Calculated properties

Q: What does LAK on r2SCAN geometries give for a Zn atom (bonded to 4 O; 3.44 Å from the defect) at an O vacancy (charge 0; the missing O was bonded to 3 In; nearest metals In at 1.7 Å, In at 1.9 Å, In at 2.0 Å, Zn at 3.1 Å and Zn at 3.4 Å) in amorphous InGaZnO4 with a low mass density of 4.75 g cm⁻³ (remark: such values missed their lab check; a learned potential made the glass)?
A: The ⁶⁷Zn quadrupolar coupling constant C_Q is -5.3 MHz.

Task: estimate the LAK on r2SCAN geometries result for a Zn atom (bonded to 4 O at 1.92 to 2.01 Å) in amorphous In-Zn-O with In:Zn = 1:3 (melt-quench model no. 3, without defects) (remark: such values missed their lab check; a learned potential made the glass; the sign means little, as η is near 1).
Answer: ⁶⁷Zn quadrupolar coupling constant C_Q 14.1 MHz

Task: estimate the HSE06 on r2SCAN geometries result for a Zn atom (bonded to 4 O; 3.04 Å from the defect) at interstitial H (charge -1; as H on metal; nearest metals Zn at 1.7 Å, In at 2.0 Å, Zn at 3.0 Å, In at 3.0 Å and Zn at 3.5 Å) in amorphous oxide with a metal composition of In:Ga:Zn = 2:1:3 (remark: such values missed their lab check; a learned potential made the glass; usually not the lowest form at this charge).
Answer: ⁶⁷Zn quadrupolar coupling constant C_Q -35.3 MHz

Task: estimate the HSE06 on r2SCAN geometries result for a Zn atom (bonded to 4 O; 2.87 Å from the defect) at an O vacancy holding two H (charge 0; as two H on metals; the missing O was bonded to 3 In and 1 Zn; nearest metals In at 2.1 Å, In at 2.1 Å, In at 2.1 Å, In at 3.3 Å and In at 3.8 Å) in amorphous oxide with a metal composition of In:Ga:Zn = 4:1:1 (remark: such values missed their lab check; a learned potential made the glass; includes a lasting rearrangement of the glass).
Answer: ⁶⁷Zn quadrupolar coupling constant C_Q -25.0 MHz

Task: estimate the HSE06 on r2SCAN geometries result for a Zn atom (bonded to 4 O; 3.66 Å from the defect) at interstitial H (charge +1; as a hydroxyl; nearest metals Zn at 2.3 Å, In at 2.6 Å, In at 2.8 Å, In at 2.9 Å and Zn at 3.2 Å) in amorphous In-Zn oxide (In:Zn = 1:2) (remark: such values missed their lab check; a learned potential made the glass).
Answer: ⁶⁷Zn quadrupolar coupling constant C_Q 15.6 MHz

Q: What does DFT-r2SCAN give for a Zn atom (bonded to 5 O at 2.03 to 2.15 Å) in amorphous In-Ga-Zn oxide (In:Ga:Zn = 3:1:1) (defect-free, quenched sample 1) (remark: such values missed their lab check; a learned potential made the glass)?
A: The ⁶⁷Zn quadrupolar coupling constant C_Q is 18.2 MHz and the asymmetry parameter η of the electric field gradient tensor is 0.17.

Task: estimate the DFT-r2SCAN result for a Zn atom (bonded to 4 O; 3.72 Å from the defect) (the lower in coupling of 2 such) at an O vacancy holding two H (charge +2; as one H on metal and a hydroxyl; the missing O was bonded to 2 Ga and 1 Zn; nearest metals Ga at 1.4 Å, Zn at 1.9 Å, Ga at 2.3 Å, Zn at 3.6 Å and Zn at 3.6 Å) in amorphous Ga-Zn-O with Ga:Zn = 1:5 (remark: such values missed their lab check; a learned potential made the glass; includes a lasting rearrangement of the glass).
Answer: ⁶⁷Zn quadrupolar coupling constant C_Q -16.5 MHz and asymmetry parameter η of the electric field gradient tensor 0.45

Q: What does DFT-r2SCAN give for a Zn atom (bonded to 4 O; 3.59 Å from the defect) at an O vacancy holding two H (charge 0; as two H on metals; the missing O was bonded to 1 Ga and 3 Zn; nearest metals Zn at 2.0 Å, Zn at 2.1 Å, Ga at 2.6 Å, Zn at 2.8 Å and Zn at 3.3 Å) in amorphous oxide with a metal composition of In:Ga:Zn = 1:3:6 (remark: such values missed their lab check; a learned potential made the glass)?
A: The ⁶⁷Zn quadrupolar coupling constant C_Q is 26.4 MHz and the asymmetry parameter η of the electric field gradient tensor is 0.51.

Q: What does r2SCAN with semicore states give for a Zn atom (bonded to 4 O at 1.92 to 2.01 Å) in amorphous In-Zn oxide (In:Zn = 1:5) (defect-free, quenched sample 1) (remark: such values missed their lab check; a learned potential made the glass)?
A: The ⁶⁷Zn quadrupolar coupling constant C_Q is 32.4 MHz.

Task: estimate the DFT-r2SCAN result for a Zn atom (bonded to 4 O at 1.95 to 1.98 Å) in amorphous oxide with a metal composition of In:Ga:Zn = 2:2:1 (melt-quench model no. 5, without defects) (remark: such values missed their lab check; a learned potential made the glass).
Answer: ⁶⁷Zn quadrupolar coupling constant C_Q 11.4 MHz and asymmetry parameter η of the electric field gradient tensor 0.66

Q: What does DFT-r2SCAN give for a Zn atom (bonded to 4 O at 1.88 to 2.19 Å) in amorphous In-Ga-Zn oxide (In:Ga:Zn = 1:1:4) (defect-free, quenched sample 4) (remark: such values missed their lab check; a learned potential made the glass)?
A: The ⁶⁷Zn quadrupolar coupling constant C_Q is -31.7 MHz and the asymmetry parameter η of the electric field gradient tensor is 0.70.

Q: What does HSE06 on r2SCAN geometries give for a Zn atom (bonded to 5 O at 1.98 to 2.30 Å) in amorphous Ga-Zn-O with Ga:Zn = 1:2 (melt-quench model no. 1, without defects) (remark: such values missed their lab check; a learned potential made the glass; the sign means little, as η is near 1)?
A: The ⁶⁷Zn quadrupolar coupling constant C_Q is -15.0 MHz.

Q: What does LAK on r2SCAN geometries give for a Zn atom (bonded to 4 O at 1.93 to 2.11 Å) in amorphous oxide with a metal composition of In:Ga:Zn = 3:1:2 (melt-quench model no. 7, without defects) (remark: such values missed their lab check; a learned potential made the glass)?
A: The ⁶⁷Zn quadrupolar coupling constant C_Q is -20.7 MHz.

Task: estimate the HSE06 on r2SCAN geometries result for a Zn atom (bonded to 3 O; to 4 O without the defect; 3.17 Å from the defect) at interstitial H (charge -1; as a hydroxyl; nearest metals Zn at 2.5 Å, Zn at 2.5 Å, Zn at 2.6 Å, Ga at 2.7 Å and In at 2.8 Å) in amorphous oxide with a metal composition of In:Ga:Zn = 1:1:2 (remark: such values missed their lab check; a learned potential made the glass; metals trap two of the electrons, and in HSE06 such forms are almost never as stable as charge +1; includes a lasting rearrangement of the glass).
Answer: ⁶⁷Zn quadrupolar coupling constant C_Q -19.7 MHz

Task: estimate the DFT-r2SCAN result for a Zn atom (bonded to 3 O and 1 H; to 4 O without the defect; 1.88 Å from the defect) at an O vacancy holding one H (charge -1; as H on metal; the missing O was bonded to 1 In, 1 Ga and 1 Zn; nearest metals Ga at 1.8 Å, Zn at 2.1 Å, In at 2.7 Å, In at 3.0 Å and Zn at 3.0 Å) in amorphous In-Ga-Zn oxide (In:Ga:Zn = 5:1:6) (remark: such values missed their lab check; a learned potential made the glass; it may ionize in a larger cell; metals trap two of the electrons, and in HSE06 such forms are almost never as stable as charge +1; includes a lasting rearrangement of the glass).
Answer: ⁶⁷Zn quadrupolar coupling constant C_Q 24.9 MHz and asymmetry parameter η of the electric field gradient tensor 0.11

Q: What does DFT-r2SCAN give for a Zn atom (bonded to 3 O; to 4 O without the defect; 2.68 Å from the defect) at interstitial H (charge -1; as a hydroxyl; nearest metals Ga at 2.5 Å, Ga at 2.6 Å, Zn at 2.7 Å, Zn at 2.7 Å and Zn at 3.0 Å) in amorphous oxide with a metal composition of In:Ga:Zn = 2:1:2 (remark: such values missed their lab check; a learned potential made the glass; it may ionize in a larger cell; metals trap two of the electrons, and in HSE06 such forms are almost never as stable as charge +1; includes a lasting rearrangement of the glass)?
A: The ⁶⁷Zn quadrupolar coupling constant C_Q is -9.5 MHz and the asymmetry parameter η of the electric field gradient tensor is 0.28.

Task: estimate the DFT-r2SCAN result for a Zn atom (bonded to 4 O; 2.45 Å from the defect) at interstitial H (charge -1; as H on metal; nearest metals In at 1.7 Å, In at 2.1 Å, Zn at 2.5 Å, In at 3.2 Å and In at 3.4 Å) in amorphous oxide with a metal composition of In:Ga:Zn = 2:1:1 (remark: such values missed their lab check; a learned potential made the glass; usually not the lowest form at this charge; includes a lasting rearrangement of the glass).
Answer: ⁶⁷Zn quadrupolar coupling constant C_Q -15.5 MHz and asymmetry parameter η of the electric field gradient tensor 0.74

Q: What does r2SCAN with semicore states give for a Zn atom (bonded to 4 O at 1.89 to 2.09 Å) in amorphous oxide with a metal composition of In:Ga:Zn = 1:3:2 (melt-quench model no. 4, without defects) (remark: such values missed their lab check; a learned potential made the glass)?
A: The ⁶⁷Zn quadrupolar coupling constant C_Q is 23.7 MHz.

Task: estimate the HSE06 on r2SCAN geometries result for a Zn atom (bonded to 4 O; 2.69 Å from the defect) at an O vacancy (charge +2; the missing O was bonded to 3 In and 2 Zn; nearest metals In at 2.0 Å, In at 2.4 Å, Zn at 2.5 Å, Zn at 2.7 Å and In at 2.7 Å) in amorphous In-Zn oxide (In:Zn = 1:1) (remark: such values missed their lab check; a learned potential made the glass).
Answer: ⁶⁷Zn quadrupolar coupling constant C_Q -19.5 MHz